Calculated properties

transition-state theory on r2SCAN+rVV10 gives the reaction [C2H3O2]* + Ru(dmbd)(CO)3 → [C2H3O2]Ru(dmbd)(CO)2* + CO (Ru(dmbd)(CO)3 = tricarbonyl(2,3-dimethylbutadiene)ruthenium) at a full inhibitor layer of acetic acid (bound by AcOH + OH* → C2H3O2* + H2O; 3.4 per nm²) on amorphous SiO2 with 4.1×10¹⁴ OH/cm² (10 Pa gas pressure, 1.45 nm² cell) (remark: not checked against measurements; an unconfirmed saddle; one patch of a glass that a learned potential made; the slab has a lower form; with estimated vibrations) a base-10 logarithm of the per-site net rate in s⁻¹ at 150 °C, assuming no competing reactions of -12.3, a base-10 logarithm of the per-site net rate in s⁻¹ at 250 °C, assuming no competing reactions of -10.0 and a base-10 logarithm of the per-site net rate in s⁻¹ at 350 °C, assuming no competing reactions of -8.5.
transition-state theory on optB88-vdW//r2SCAN+rVV10 predicts that the reaction Ru(tmm)(CO)3 → Ru(tmm)(CO)2* + CO* (Ru(tmm)(CO)3 = tricarbonyl(trimethylenemethane)ruthenium) at a full inhibitor layer of C6H6 (bound by C6H6 → C6H6*; 2.5 per nm²), less one molecule per cell, on bare Ru(0001) (1.57 nm² cell, gas at 10 Pa) (remark: not checked against measurements; the product can fall back, so it assumes a further step that takes 1 s; with estimated vibrations) has a base-10 logarithm of the per-site net rate in s⁻¹ at 150 °C, assuming no competing reactions of 3.4, a base-10 logarithm of the per-site net rate in s⁻¹ at 250 °C, assuming no competing reactions of 2.8 and a base-10 logarithm of the per-site net rate in s⁻¹ at 350 °C, assuming no competing reactions of 2.4.
transition-state theory on HSE06-D3(BJ)//r2SCAN+rVV10 gives the reaction O-H* + SiMe2(C2H4CF3)(NMe2) → O-SiMe2(C2H4CF3)* + HNMe2 (SiMe2(C2H4CF3)(NMe2) = (dimethylamino)dimethyl(3,3,3-trifluoropropyl)silane) on amorphous Al2O3 with 7.2×10¹⁴ OH/cm² (10 Pa gas pressure, 1.11 nm² cell) (remark: r2SCAN+rVV10 missed its lab check on sticking probabilities; a higher saddle may lie on the way; one patch of a glass that a learned potential made; the saddle covers only part of the step; the slab has a lower form) a base-10 logarithm of the per-site net rate in s⁻¹ at 150 °C, assuming no competing reactions of -1.0, a base-10 logarithm of the per-site net rate in s⁻¹ at 250 °C, assuming no competing reactions of -1.9, a base-10 logarithm of the per-site net rate in s⁻¹ at 350 °C, assuming no competing reactions of -2.4 and a base-10 logarithm of the per-site net rate in s⁻¹ at 450 °C, assuming no competing reactions of -2.9.
transition-state theory on HSE06-D3(BJ)//r2SCAN+rVV10 gives the reaction O-H* + Hf(NMe2)4 → O-Hf(NMe2)3* + HNMe2 (Hf(NMe2)4 = tetrakis(dimethylamido)hafnium) at a full inhibitor layer of (dimethylamino)trimethylsilane (bound by SiMe3(NMe2) + H* → SiC3H9* + C2H7N; 2.0 per nm²), less one molecule per cell, on β-Si3N4(0001) with 6.0 OH and 6.0 NH per nm² (1.50 nm² cell, gas at 10 Pa) (remark: not checked against measurements; from a constrained structure, not a true saddle; the slab has a lower form; with estimated vibrations) a base-10 logarithm of the per-site net rate in s⁻¹ at 150 °C, assuming no competing reactions of 4.1, a base-10 logarithm of the per-site net rate in s⁻¹ at 250 °C, assuming no competing reactions of 4.1 and a base-10 logarithm of the per-site net rate in s⁻¹ at 350 °C, assuming no competing reactions of 4.0.
transition-state theory on optB88-vdW//r2SCAN+rVV10 gives the reaction HfCp2Me2 → Hf(C5H5)2Me* + Me* (HfCp2Me2 = bis(cyclopentadienyl)dimethylhafnium) at a full inhibitor layer of 3-hexyne (bound by hexyne → C6H9* + ½ H2; 3.4 per nm²), less one molecule per cell, on bare W(110) (1.48 nm² cell, gas at 10 Pa) (remark: not checked against measurements; from a constrained structure, not a true saddle; other bonds change too; the product can fall back, so it assumes a further step that takes 1 s; with estimated vibrations) a base-10 logarithm of the per-site net rate in s⁻¹ at 150 °C, assuming no competing reactions of -29.3, a base-10 logarithm of the per-site net rate in s⁻¹ at 250 °C, assuming no competing reactions of -24.5 and a base-10 logarithm of the per-site net rate in s⁻¹ at 350 °C, assuming no competing reactions of -22.3.